Simulation summary

According to r2SCAN+rVV10, the reaction [C4H9S]* + Hf(NMe2)4 → NMe2* + [C4H9S]Hf(NMe2)3* (Hf(NMe2)4 = tetrakis(dimethylamido)hafnium) at a full inhibitor layer of butanethiol (bound by BuSH → C4H9S* + ½ H2; 5.9 per nm²) on bare Cu(100) (1.01 nm² cell) (remark: not checked against measurements; a product has no bond to the surface, and might desorb; a surface atom is drawn up, over an unknown barrier) has a ΔE<sub>rxn</sub> (separated reactants → adsorbed products) of 1.73 eV.
According to transition-state theory on optB88-vdW//r2SCAN+rVV10, the reaction SiC2H5Cl2* → SiCH3Cl* + CH2* + Cl* at a full inhibitor layer of dichlorodimethylsilane (bound by SiMe2Cl2 → SiC2H5Cl2* + ½ H2; 2.5 per nm²) on clean Ru(0001) surface (surface cell area 1.57 nm²) (remark: r2SCAN+rVV10 missed its lab check on layers' densities and losses; for a layer that isn't crowded; no saddle was found; some of the layer's molecules broke further as it was packed; with estimated vibrations) has a log10 of the forward rate per site in s⁻¹ at 250 °C, ignoring the reverse reaction of 13.0.